First-principles data

3C-SiC (F-43m) by PBE => energy per atom referenced to the Cm structure -582.8 meV atom⁻¹